Calculated properties

La4Sb2Te (#139) was studied in r2SCAN+rVV10, where its ratio of the second-greatest to the greatest of the three principal plasma energies equals 1, its share of sunlight that a flat surface absorbs equals 58 %, its transmittance of daylight through a film 10 nm thick equals 43 %, its plasmonic quality −ε1/ε2 at 633 nm equals 0.00, its reflectance at 633 nm equals 35 % and its contrast of the reflectance between polarisations at 633 nm equals 2 points.